Simulation summary

NdAl2Ge2 [P-3m1] by DFT (r2SCAN) → stiffness matrix element C$_{11}$ 121 GPa, stiffness matrix element C$_{12}$ 46.0 GPa, stiffness matrix element C$_{13}$ 55.7 GPa, stiffness matrix element C$_{33}$ 131 GPa, stiffness matrix element C$_{44}$ 54.8 GPa, stiffness matrix element C$_{14}$ 18.8 GPa
monoclinic HfTiC [#12] by DFT (r2SCAN) → stiffness matrix element C$_{46}$ 9.9 GPa
monoclinic Sc$_4$BiPSe$_2$ [#10] by DFT (r2SCAN) → stiffness matrix element C$_{11}$ 143 GPa, stiffness matrix element C$_{12}$ 42.2 GPa, stiffness matrix element C$_{13}$ 52.3 GPa, stiffness matrix element C$_{22}$ 148 GPa, stiffness matrix element C$_{23}$ 55.9 GPa, stiffness matrix element C$_{33}$ 139 GPa
monoclinic FePSe [#14] by DFT (r2SCAN) → stiffness matrix element C$_{46}$ -25.9 GPa
Ba13In2 [P-1] by DFT (r2SCAN) → stiffness matrix element C$_{45}$ 0.2 GPa, stiffness matrix element C$_{46}$ 1.0 GPa, stiffness matrix element C$_{56}$ -1.0 GPa
orthorhombic ScZnSi [#62] by DFT (r2SCAN) → stiffness matrix element C$_{11}$ 184 GPa, stiffness matrix element C$_{12}$ 63.0 GPa, stiffness matrix element C$_{13}$ 54.1 GPa, stiffness matrix element C$_{22}$ 195 GPa, stiffness matrix element C$_{23}$ 80.5 GPa, stiffness matrix element C$_{33}$ 152 GPa
Ba2PdPtO6 [P-3m1] by DFT (r2SCAN) (remark: elastically unstable) → stiffness matrix element C$_{11}$ 144 GPa, stiffness matrix element C$_{12}$ 54.9 GPa, stiffness matrix element C$_{13}$ 37.0 GPa, stiffness matrix element C$_{33}$ 223 GPa, stiffness matrix element C$_{44}$ -15.3 GPa, stiffness matrix element C$_{14}$ 1.3 GPa
cubic Cs$_2$LiBiBr$_6$ [#225] by r2SCAN+rVV10 → stiffness matrix element C$_{11}$ 37.5 GPa, stiffness matrix element C$_{12}$ 14.0 GPa, stiffness matrix element C$_{44}$ 11.7 GPa
barentsite (Na$_7$Al(CO$_3$)$_2$(HCO$_3$)$_2$F$_4$) by DFT (r2SCAN) → stiffness matrix element C$_{44}$ 29.7 GPa, stiffness matrix element C$_{55}$ 26.9 GPa, stiffness matrix element C$_{66}$ 31.4 GPa, stiffness matrix element C$_{14}$ 2.1 GPa, stiffness matrix element C$_{15}$ 3.7 GPa, stiffness matrix element C$_{16}$ -12.9 GPa
CuMg2V2O8 [P21/c] by DFT (r2SCAN) → stiffness matrix element C$_{46}$ -7.6 GPa
Ti6TaAl5 [Cmmm] by DFT (r2SCAN) → stiffness matrix element C$_{44}$ 97.2 GPa, stiffness matrix element C$_{55}$ 106 GPa, stiffness matrix element C$_{66}$ 10.7 GPa
hexagonal Zr$_6$CoAu$_2$ [#189] by DFT (r2SCAN) → stiffness matrix element C$_{11}$ 168 GPa, stiffness matrix element C$_{12}$ 102 GPa, stiffness matrix element C$_{13}$ 103 GPa, stiffness matrix element C$_{33}$ 152 GPa, stiffness matrix element C$_{44}$ 22.3 GPa
Sr3Si4 [Immm] by DFT (r2SCAN) → stiffness matrix element C$_{44}$ 33.9 GPa, stiffness matrix element C$_{55}$ 32.0 GPa, stiffness matrix element C$_{66}$ 47.7 GPa
6H-BaTcO$_3$ [#194] by DFT (r2SCAN) → stiffness matrix element C$_{11}$ 251 GPa, stiffness matrix element C$_{12}$ 90.3 GPa, stiffness matrix element C$_{13}$ 86.3 GPa, stiffness matrix element C$_{33}$ 239 GPa, stiffness matrix element C$_{44}$ 66.7 GPa
triclinic Rb$_2$In$_2$B$_2$P$_4$O$_{16}$(OH)$_2$ [#2] by DFT (r2SCAN) → stiffness matrix element C$_{45}$ -1.7 GPa, stiffness matrix element C$_{46}$ -6.2 GPa, stiffness matrix element C$_{56}$ -3.7 GPa
tetragonal Zn$_2$GeSiP$_4$ [#82] by DFT (r2SCAN) → stiffness matrix element C$_{11}$ 142 GPa, stiffness matrix element C$_{12}$ 59.9 GPa, stiffness matrix element C$_{13}$ 63.7 GPa, stiffness matrix element C$_{33}$ 141 GPa, stiffness matrix element C$_{44}$ 74.1 GPa, stiffness matrix element C$_{66}$ 72.3 GPa
monoclinic Cu$_3$Ni$_2$RhO$_6$ [#12] by r2SCAN+U → stiffness matrix element C$_{46}$ -1.8 GPa
monoclinic Ca$_3$Pd$_4$Ga$_2$ [#12] by DFT (r2SCAN) → stiffness matrix element C$_{46}$ 7.6 GPa
tetragonal niobium(IV) oxide [#141] by DFT (r2SCAN) → stiffness matrix element C$_{11}$ 638 GPa, stiffness matrix element C$_{12}$ 102 GPa, stiffness matrix element C$_{13}$ 48.9 GPa, stiffness matrix element C$_{33}$ 281 GPa, stiffness matrix element C$_{44}$ 48.1 GPa, stiffness matrix element C$_{66}$ 73.7 GPa
monoclinic C$_{14}$H$_{10}$O$_6$U [#12] by r2SCAN+rVV10 → stiffness matrix element C$_{11}$ 14.4 GPa, stiffness matrix element C$_{12}$ 4.7 GPa, stiffness matrix element C$_{13}$ 11.0 GPa, stiffness matrix element C$_{22}$ 62.4 GPa, stiffness matrix element C$_{23}$ 17.9 GPa, stiffness matrix element C$_{33}$ 38.3 GPa
monoclinic Ag$_2$OF$_2$ [#12] by DFT (r2SCAN) → stiffness matrix element C$_{46}$ -0.9 GPa
Cr3NiB2 [Fmm2] by DFT (r2SCAN) → stiffness matrix element C$_{11}$ 415 GPa, stiffness matrix element C$_{12}$ 144 GPa, stiffness matrix element C$_{13}$ 158 GPa, stiffness matrix element C$_{22}$ 462 GPa, stiffness matrix element C$_{23}$ 107 GPa, stiffness matrix element C$_{33}$ 466 GPa
hexagonal Ba$_5$Mn$_3$O$_{12}$F [#176] by r2SCAN+U → stiffness matrix element C$_{11}$ 100 GPa, stiffness matrix element C$_{12}$ 48.7 GPa, stiffness matrix element C$_{13}$ 45.6 GPa, stiffness matrix element C$_{33}$ 114 GPa, stiffness matrix element C$_{44}$ 25.7 GPa
Ga2MoO4(SeO3)2 [Pnma] by DFT (r2SCAN) → stiffness matrix element C$_{11}$ 61.3 GPa, stiffness matrix element C$_{12}$ 28.2 GPa, stiffness matrix element C$_{13}$ 26.8 GPa, stiffness matrix element C$_{22}$ 127 GPa, stiffness matrix element C$_{23}$ 32.9 GPa, stiffness matrix element C$_{33}$ 63.9 GPa
La2OTe2 [Ibam] by r2SCAN+rVV10 → stiffness matrix element C$_{11}$ 76.8 GPa, stiffness matrix element C$_{12}$ 57.0 GPa, stiffness matrix element C$_{13}$ 41.6 GPa, stiffness matrix element C$_{22}$ 107 GPa, stiffness matrix element C$_{23}$ 33.0 GPa, stiffness matrix element C$_{33}$ 135 GPa
orthorhombic VTe$_5$ [#63] by r2SCAN+rVV10 → stiffness matrix element C$_{11}$ 78.3 GPa, stiffness matrix element C$_{12}$ 6.8 GPa, stiffness matrix element C$_{13}$ 27.1 GPa, stiffness matrix element C$_{22}$ 29.7 GPa, stiffness matrix element C$_{23}$ 5.6 GPa, stiffness matrix element C$_{33}$ 77.8 GPa
tetragonal RhIrO$_4$ [#109] by DFT (r2SCAN) → stiffness matrix element C$_{11}$ 516 GPa, stiffness matrix element C$_{12}$ 71.0 GPa, stiffness matrix element C$_{13}$ 198 GPa, stiffness matrix element C$_{33}$ 602 GPa, stiffness matrix element C$_{44}$ 117 GPa, stiffness matrix element C$_{66}$ 29.9 GPa
MgHg3Te4 [Pmn21] by r2SCAN+rVV10 → stiffness matrix element C$_{44}$ 10.5 GPa, stiffness matrix element C$_{55}$ 10.4 GPa, stiffness matrix element C$_{66}$ 11.2 GPa
tetragonal LaRhIrGa$_2$ [#129] by DFT (r2SCAN) → stiffness matrix element C$_{11}$ 185 GPa, stiffness matrix element C$_{12}$ 105 GPa, stiffness matrix element C$_{13}$ 114 GPa, stiffness matrix element C$_{33}$ 191 GPa, stiffness matrix element C$_{44}$ 31.4 GPa, stiffness matrix element C$_{66}$ 32.8 GPa
monoclinic Pd$_5$Si [#12] by DFT (r2SCAN) → stiffness matrix element C$_{46}$ 7.6 GPa
tetragonal Ti$_5$IrZn$_4$ [#123] by DFT (r2SCAN) (remark: elastically unstable) → stiffness matrix element C$_{11}$ 132 GPa, stiffness matrix element C$_{12}$ 156 GPa, stiffness matrix element C$_{13}$ 130 GPa, stiffness matrix element C$_{33}$ 162 GPa, stiffness matrix element C$_{44}$ 99.6 GPa, stiffness matrix element C$_{66}$ 106 GPa
monoclinic La$_3$Co$_2$Ga$_4$ [#12] by DFT (r2SCAN) → stiffness matrix element C$_{11}$ 97.1 GPa, stiffness matrix element C$_{12}$ 58.8 GPa, stiffness matrix element C$_{13}$ 37.3 GPa, stiffness matrix element C$_{22}$ 137 GPa, stiffness matrix element C$_{23}$ 27.5 GPa, stiffness matrix element C$_{33}$ 106 GPa